We ran r²SCAN+rVV10 with HSE06 band edges on Pmmn Cu3Sn(100) on Fddd RuAl2(001) (remark: this method failed a lab check: a barrier's change between two metals on one substrate) and found that its Schottky barrier Φn is 0.74 eV and its Schottky barrier Φp is -0.14 eV.